formula; symmetry; functional; atomic volume [A^3/atom]
mercury(II) hexafluorosilicate (HgSiF6); R-3; LDA; 11.5
LiAgAl2Se3Te; P1; r²SCAN; 25.4